Task: estimate the PBE0-D3(BJ)//ωB97X-D3(BJ) result for gaseous Co(acac)2⁺ (quintet, cation of: bis(acetylacetonato)cobalt) (remark: the triplet is spin-contaminated, so the true gap may differ much).
Answer: electronic energy of the triplet state with respect to the quintet state 0.47 eV

Q: What does HSE06-D3(BJ)//r²SCAN+rVV10 give for (tert-butyl)phosphine adsorbed on amorphous SiO2 surface with an OH density of 4.1 nm⁻² (1.45 nm² supercell) (remark: not checked against measurements; one patch of a glass that a learned potential made; the slab has a lower form)?
A: The molecular ΔE_ads (negative for binding) is -0.98 eV.

Q: What does PBEsol at r²SCAN's lattice give for In on Hf's site next to S on O's site in monoclinic HfO2 (P21/c) (charge +3, at a 4-fold site of O, C1 symmetry, local vibrational mode: the 2nd highest of 2, mainly a stretch of O-S) (remark: its lab check passed, but had no case like this; may lie within the host's longitudinal optical band)?
A: The harmonic wavenumber ν̃ is 804 1/cm.

Q: What does DFT (r2SCAN) give for an O atom (bonded to 2 In and 1 Ga at 1.88 to 2.27 Å) in amorphous InGaZnO4 (defect-free, quenched sample 6) (remark: such values missed their lab check; a learned potential made the glass)?
A: The NQCC C_Q for ¹⁷O is 5.42 MHz and the η_Q is 0.17.

Task: estimate the harmonic transition-state theory on r²SCAN+rVV10//rev-vdW-DF2 result for the carbon-depositing step CCHCHCHC* → CHCHCHC* + C* on mixed aluminum/scandium-terminated Al3Sc(111) (remark: the same calculation in rev-vdW-DF2 missed its lab check on barriers; an adsorbed atom has sunk below the surface).
Answer: log₁₀(k_−1/s⁻¹), reverse step, per site with θ = 1 for each reacting adsorbate, T = 300 °C -1.5

Task: estimate the r²SCAN+rVV10 result for the band of the scissor of NH2 bonded to Si (2 modes per cell) at the reacting site before the step N-H* + SiMe2(NMe2)2 → N-SiMe(NMe2)2* + CH4 on β-Si3N4(0001) functionalized with NH2 at 6.0/nm² and NH at 6.0/nm² (cell area 1.5 nm²) (remark: such values missed their lab check in r2SCAN+rVV10).
Answer: intensity-weighted average harmonic wavenumber 1529 1/cm and harmonic frequency with H replaced by D 1147 1/cm

Task: estimate the a collision-limit estimate on r²SCAN-D4//PBE0-D3(BJ) result for the gas-phase reaction Te(vinyl)Cl → TeCl + vinyl (remark: not checked against measurements; spin-orbit coupling is treated only roughly).
Answer: log₁₀ of the upper-bound high-pressure-limit rate coefficient in s⁻¹ at 200 °C -8.3, log₁₀ of the upper-bound high-pressure-limit rate coefficient in s⁻¹ at 300 °C -3.7 and log₁₀ of the upper-bound high-pressure-limit rate coefficient in s⁻¹ at 400 °C -0.5

Task: estimate the hybrid DFT (HSE06) result for Al on Ti's site in a stack of monoclinic HfO2(010) between TiN(001) electrodes (in the electrode's outer plane at interface 1, at a site bonded to 5 N + 1 O, 9.4×10¹³ per cm²) (remark: one site in one model).
Answer: net atomic charge of Al from Bader analysis 2.53 e

Q: What does transition-state theory on r²SCAN+rVV10 (no better than guessing on published processes) give for the initial uptake of tricarbonyl(trimethylenemethane)ruthenium after the inhibitor butylamine (100 Pa; a full layer wherever it stays) on bare Ru(0001) versus methylated amorphous SiO2 (a model of SiOCH), with 2.8 Si-CH3 and 1.4 OH per nm² (precursor at 10 Pa) (remark: this method missed its lab check on sticking probabilities; first steps on ideal surfaces, not a film's selectivity; one patch of a glass that a learned potential made; the slab may have a lower form; this approach missed its lab check on selectivity; uptake on Ru(0001) is rough; uptake on SiOCH may be too low)?
A: The orders of magnitude by which uptake on Ru(0001) is faster than on SiOCH at 150 °C is 9.8.

Task: estimate the scalar-relativistic Hartree-Fock result for a pair of neutral Co and Tl atoms in vacuum (pair energy minus the sum of the isolated-atom energies, lowest state found) (remark: not checked against measurements; lacks spin-orbit coupling, which matters here).
Answer: interaction energy ΔE_int at 1 Å 189.6 eV, interaction energy ΔE_int at 1.1 Å 124.7 eV, interaction energy ΔE_int at 1.2 Å 83.56 eV, interaction energy ΔE_int at 1.3 Å 56.36 eV, interaction energy ΔE_int at 1.4 Å 38.03 eV and interaction energy ΔE_int at 1.5 Å 25.71 eV

Task: estimate the DFT (r2SCAN) result for cleavage fracture on (01-12) planes in bismuth (R-3m) (A7-type, interlayer spacing of 3.07 Å at the cleavage plane).
Answer: rigid decohesion energy at an opening of 0.15 Å 0.030 J/m2, rigid decohesion energy at an opening of 0.3 Å 0.103 J/m2, rigid decohesion energy at an opening of 0.45 Å 0.195 J/m2, rigid decohesion energy at an opening of 0.55 Å 0.261 J/m2, rigid decohesion energy at an opening of 0.6 Å 0.294 J/m2 and rigid decohesion energy at an opening of 0.8 Å 0.421 J/m2

Task: estimate the DFT (PBEsol) result for sulfur substituted for nickel at the (110) twin boundary in MnP-structured NiSi (1.47 solutes per nm² of boundary) (remark: not checked against measurements).
Answer: segregation energy at the most favourable site relative to the corresponding bulk NiSi site, negative if bound -0.62 eV

Q: What does r²SCAN+rVV10//rev-vdW-DF2 give for the loss of one H atom from adsorbed HCOOH to the Mo(110) surface, leaving HCOO* and H*, at a fluorine precoverage of 10.7 atoms per nm² (surface cell area 1.12 nm²) (remark: the same calculation in rev-vdW-DF2 missed its lab check on clean surfaces' barriers; the layer has a lower arrangement that the search missed; the barrier may be too high, as the path starts above the reactants' lowest state)?
A: The transition-state destabilisation relative to the clean surface, both energies referenced to the gas (positive = less stable) is 0.57 eV.

Q: What does RPBE on r²SCAN geometries give for the recoil ejection of O from the surface of rearranged form of bare β-Ga2O3(010) (outward normal impulse on an outermost oxygen atom bound to the surface via 2 gallium neighbors, 1.37 nm² simulation cell at 0 K) (remark: not checked against measurements)?
A: The unrelaxed removal energy of neutral O (all atoms fixed) is 5.84 eV.

Task: estimate the r²SCAN+rVV10 result for W(110)-supported Ta6 cluster (most stable structure located, not reacted with the substrate) (remark: this method missed its lab check).
Answer: energy released per atom when isolated adatoms aggregate into the cluster (positive if exothermic) 0.62 eV, energy to remove one atom from the cluster as an isolated adatom 1.01 eV, excess energy per atom relative to the bulk metal 0.29 eV, energy released per atom on forming the adsorbed cluster from free gas-phase atoms (positive if exothermic) 8.01 eV, fragmentation energy into adsorbed clusters of 4 and 2 atoms 1.19 eV and fragmentation energy into adsorbed clusters of 3 and 3 atoms 1.20 eV

Task: estimate the r²SCAN+rVV10 result for the reaction [C4H9O3P]H* + HfCl4 → [C4H9O3P]HfCl3* + HCl at a full inhibitor layer of butylphosphonic acid (bound by BuPO3H2 + OH* → PC4H10O3* + H2O; 5.4 per nm²) on amorphous Al2O3 surface with an OH density of 7.2 nm⁻² (1.11 nm² supercell) (remark: not checked against measurements; a product has no bond to the surface, and might desorb; one patch of a glass that a learned potential made; other bonds change too; the reference layer relaxed to a lower form; the slab has a lower form).
Answer: ΔE_r for non-interacting reactants going to non-interacting products 0.45 eV

Q: What does rev-vdW-DF2 give for Ir(cyclo[C(CHCH3)CHCHCHCH])(cod) adsorbed on Ir(211) (cod: 1,5-cyclooctadiene)?
A: The net Bader charge of the adsorbate is -0.24 e, the Δφ on adsorption at 1.82 nm² per adsorbate is -1.06 eV and the highest harmonic vibrational frequency of the adsorbate is 3123 1/cm.

Q: What does HSE06 on r²SCAN geometries give for an O atom (bonded to 2 Ga and 1 Zn; 3.69 Å from the defect) at an O vacancy (charge 0; the missing O was bonded to 1 In, 1 Ga and 1 Zn; nearest metals Zn at 1.7 Å, In at 2.0 Å, Ga at 2.6 Å, Zn at 3.2 Å and Ga at 3.6 Å) in amorphous indium gallium zinc oxide with an atomic ratio of In:Ga:Zn = 1:3:2 (remark: such values missed their lab check; a learned potential made the glass)?
A: The NQCC C_Q for ¹⁷O is 5.61 MHz.

Task: estimate the DFT (r2SCAN) result for Al0.67Sc0.33N, layered hexagonal, buckling suppressed by constraint, B dopant on 8.33% of cation sites (Al28Sc16B4N48 SQS supercell, one configuration, coherent with wurtzite (0001) at 0% biaxial strain) (remark: not checked against measurements).
Answer: total energy difference with respect to the wurtzite-phase film 200.7 meV per formula unit

Q: What does DFT (PBEsol) give for copper (Fm-3m) (sheared along [11-2] on the (111) plane with hydrostatic pressure held at 8 GPa, remaining stresses relaxed, stress and strain referenced to the hydrostatically compressed crystal) (remark: not checked against measurements)?
A: The theoretical strength in shear τ_th (first local maximum of the Cauchy stress) is 2.80 GPa and the engineering shear strain γ_m corresponding to the stress maximum is 12.2 %.

Task: estimate the rev-vdW-DF2 result for the reaction 5 RhF6(g) + 13 SiH3CH3(g) → Rh5Si3(s) + 10 SiF3CH3(g) + 39/2 H2(g) + 3 CH3(g) (remark: this method missed its lab check, putting depositions too far uphill).
Answer: reaction energy from total electronic energies -77.34 eV, Gibbs reaction energy at 200 °C, all gases at 1 bar each -85.87 eV, Gibbs reaction energy at 300 °C, all gases at 1 bar each -87.48 eV and Gibbs reaction energy at 400 °C, all gases at 1 bar each -89.12 eV

Q: What does scalar-relativistic ωB97M-V give for a pair of neutral Ni and In atoms in vacuum (pair energy minus the sum of the isolated-atom energies, lowest state found) (remark: not checked against measurements)?
A: The interaction energy ΔE_int at 0.3 Å is 8598.9 eV, the interaction energy ΔE_int at 0.35 Å is 5785.7 eV, the interaction energy ΔE_int at 0.4 Å is 4028.5 eV, the interaction energy ΔE_int at 0.45 Å is 2907.0 eV, the interaction energy ΔE_int at 0.5 Å is 2094.2 eV and the interaction energy ΔE_int at 0.6 Å is 1102.5 eV.

Task: estimate the PBEsol ΔSCF on r²SCAN+rVV10 geometries result for an N atom (bonded to 2 C and W; one of 2 alike) of gaseous bis(tert-butylimido)bis(dimethylamido)tungsten (W(NtBu)2(NMe2)2) (single molecule in vacuum) (remark: its lab check passed, but lacked some of these elements).
Answer: E_B(N 1s) (E_vac = 0, calibrated to one experimental line) 403.49 eV and N 1s core-level shift with respect to N bound to 3 H atoms in gaseous NH3 -2.03 eV

Q: What does DFT (r2SCAN) give for sodium impurity atoms dissolved in zirconium nitride (Fm-3m) (Δμ_i ≤ 0 and vacancy E_f ≥ 0 as the only bounds on the rich limits, no limits from other compounds) (remark: this method missed its lab check)?
A: The equilibrium activation energy for diffusion by the Zr vacancy mechanism, relative to its most stable site (Zr-rich limit) is 6.07 eV and the Q (V_Zr mechanism, equilibrium, N-rich, from the most stable site) is 3.86 eV.